Crystal, Space group, System, Method, Volume [Å³/atom]
Fe-Co-Pt-Ni compound Fe2Co2PtNi3, P4mm, uniaxially strained by -1% along [001], MACE-MPA-0 (machine-learned potential), 11.9